Task: estimate the ωB97M-V/SMD//B3LYP-D4 with 12 explicit outer waters result for the aqueous equilibrium [Ca(H2O)8]²⁺ + C2H4NO2⁻ ⇌ [Ca(C2H4NO2)(H2O)5]⁺ + 3 H2O (ligand, in any protonation state: glycinate) (remark: this method missed its lab check; the method's mean absolute error on like measurements is 1.8 log units).
Answer: log10 of the association constant at 25 °C 1.3 and standard Gibbs free energy change for the reaction at 25 °C -7.5 kJ/mol

Task: estimate the r²SCAN-D4/SMD//B3LYP-D4 with no outer waters result for the aqueous equilibrium [Co(H2O)6]²⁺ + C2H2N3⁻ ⇌ [Co(C2H2N3)(H2O)5]⁺ + H2O (ligand, in any protonation state: 1,2,3-triazole) (remark: the same calculation in ωB97M-V/SMD missed its lab check; the method's mean absolute error on like measurements is 8.8 log units).
Answer: log10 of the association constant at 25 °C 10.2

Q: What does ωB97M-V/SMD//B3LYP-D4 with 12 explicit outer waters plus a DLPNO-CCSD(T) correction found without them give for the aqueous-phase ligand substitution [ZnCl(H2O)5]⁺ + Cl⁻ → [ZnCl2(H2O)2] + 3 H2O (remark: the same calculation in ωB97M-V/SMD missed its lab check; the method's mean absolute error on like measurements is 2.3 log units)?
A: The log10 of the association constant at 25 °C is 4.5.

Q: What does PBE0-D3(BJ)/SMD//B3LYP-D4 with no outer waters give for the formation of [Au(C3H4N2)(H2O)]⁺ from [Au(H2O)2]⁺ and C3H4N2 in aqueous solution with release of H2O (ligand, in any protonation state: imidazole) (remark: the same calculation in ωB97M-V/SMD missed its lab check; the method's mean absolute error on like measurements is 8.8 log units)?
A: The log10 of the association constant at 25 °C is 14.9.

Task: estimate the ωB97M-V/SMD//B3LYP-D4 with no outer waters result for the aqueous equilibrium [Ga(NH3)3(H2O)3]³⁺ + NH3 ⇌ [Ga(NH3)4(H2O)2]³⁺ + H2O (remark: this method missed its lab check; the method's mean absolute error on like measurements is 8.1 log units).
Answer: log10 of the association constant at 25 °C 6.3 and standard Gibbs free energy change for the reaction at 25 °C -36.2 kJ/mol

Task: estimate the r²SCAN-D4/SMD//B3LYP-D4 with 12 explicit outer waters result for the aqueous equilibrium [Cu(H2O)6]²⁺ + CH4N2O ⇌ [Cu(CH4N2O)(H2O)5]²⁺ + H2O (ligand, in any protonation state: urea) (remark: the same calculation in ωB97M-V/SMD missed its lab check; the method's mean absolute error on like measurements is 1.9 log units).
Answer: log10 of the association constant at 25 °C 0.4

Q: What does ωB97M-V/SMD//B3LYP-D4 with no outer waters give for the aqueous equilibrium [V(H2O)6]³⁺ + F⁻ ⇌ [VF(H2O)5]²⁺ + H2O (remark: this method missed its lab check; the method's mean absolute error on like measurements is 8.1 log units)?
A: The log10 of the association constant at 25 °C is 26.0 and the standard Gibbs free energy change for the reaction at 25 °C is -148.2 kJ/mol.

Task: estimate the PBE0-D3(BJ)/SMD//B3LYP-D4 with no outer waters result for the aqueous equilibrium [Co(H2O)6]²⁺ + C2H8N2 ⇌ [Co(C2H8N2)(H2O)4]²⁺ + 2 H2O (ligand, in any protonation state: ethylenediamine) (remark: the same calculation in ωB97M-V/SMD missed its lab check; the method's mean absolute error on like measurements is 8.8 log units).
Answer: log10 of the association constant at 25 °C 13.0